Computed values

substrate-free ultrathin film of anatase-type TiO₂ (parent space group I41/amd, (112) orientation, 10 cation layers), bare
functional: r²SCAN on r²SCAN+rVV10 geometries
remark: not checked against measurements; these methods wrongly put other TiO2 phases below rutile
energy relative to the bulk rutile (P42/mnm) phase: 137.7 meV per cation
energy of the crystal that it was cut from relative to the bulk rutile (P42/mnm) phase: -42.5 meV per cation